4H-silicon carbide, W_Si, 4H polytype, charge +1, spin 1/2, on the quasi-cubic site of Si, about Cs symmetry, nucleus: C with 3 Si at 1.89 to 1.91 Å and 1 W at 2.01 Å, 2.01 Å from the atom with the most spin / HSE06 / isotropic ¹³C hyperfine coupling constant -16.3 MHz / axial component b of the carbon-13 hyperfine tensor (A∥ = a + 2b) 1.82 MHz / Voronoi atomic spin population ρ 0.026 electrons / l = 0 projected spin population in the atom's PAW sphere -0.002 electrons / p-projected spin magnetization within the atom's PAW sphere -0.007 electrons
cubic diamond (carbon), H_i–C_i center, charge 0, spin 1/2, about Cs symmetry, nucleus: C with 3 C at 1.32 to 1.42 Å, part of the defect and with the most spin / DD-PBE0 on HSE06 geometries / isotropic ¹³C hyperfine coupling constant 78.8 MHz / axial component b of the carbon-13 hyperfine tensor (A∥ = a + 2b) 79.0 MHz / Voronoi atomic spin population ρ 0.656 electrons
alpha-aluminum oxide (R-3c, rhombohedral), C_Al, charge +2, spin 1/2, about C1 symmetry, nucleus: C with 3 O at 1.29 to 1.30 Å, part of the defect, 2.85 Å from the atom with the most spin / HSE06 / isotropic ¹³C hyperfine coupling constant -0.10 MHz / axial component b of the carbon-13 hyperfine tensor (A∥ = a + 2b) 0.80 MHz / Voronoi atomic spin population ρ 0.000 electrons
beta-silicon nitride, C_N, charge 0, spin 1/2, on the N site with 3 Si at a mean 1.73 Å, about C3h symmetry, nucleus: C with 3 Si at 1.81 Å, part of the defect and with the most spin / PBEsol on HSE06 geometries / isotropic ¹³C hyperfine coupling constant 44.7 MHz / axial component b of the carbon-13 hyperfine tensor (A∥ = a + 2b) 59.0 MHz / Voronoi atomic spin population ρ 0.654 electrons
monoclinic HfO2 (P21/c), C on O's site next to interstitial H, charge 0, spin 1/2, on the O site with 3 Hf at a mean 2.08 Å, about C1 symmetry, nucleus: C with 1 H at 1.10 Å and 3 Hf at 2.18 to 2.30 Å, part of the defect and with the most spin / r2SCAN on HSE06 geometries (remark: this charge is never the stable one; in a test radical the isotropic part was over 25% off the all-electron value) / isotropic ¹³C hyperfine coupling constant 106 MHz / axial component b of the carbon-13 hyperfine tensor (A∥ = a + 2b) 65.0 MHz